Calculated properties

- chlorine-covered silicon (001)-2×1 surface with its in-plane lattice parameter changed by +1.5%, reaction SiH4(g) + Cl* → H* + SiH3Cl(g) (exchange with a surface group; the two bonds swap partners) at a surface Si atom, in-plane supercell area 2.44 nm²: r2SCAN+rVV10 (remark: not checked against measurements) ΔE_ads before reaction (negative if bound) -0.13 eV, reaction energy ΔE, separated reactants → separated products 0.00 eV, energy of the adsorbed products relative to the separated reactants, before desorption -0.02 eV, desorption energy of the volatile product 0.01 eV
- α-cristobalite SiO2(101) with 4.9 single silanols per nm², reaction O-MoCl4* + H2O → O-MoCl3(OH)* + HCl (co-reactant's ligand exchange; following O-H* + MoCl5 → O-MoCl4* + HCl; the grafted Mo is bonded to one O of the surface), 1.63 nm² cell: HSE06-D3(BJ)//r2SCAN+rVV10 (remark: not checked against measurements) ΔE_ads before reaction (negative if bound) -0.98 eV, reaction energy ΔE, separated reactants → separated products 0.22 eV, reaction energy at the most stable site found, from separated reactants to separated products 0.06 eV, energy of the adsorbed products relative to the separated reactants, before desorption -0.27 eV, desorption energy of the volatile product 0.49 eV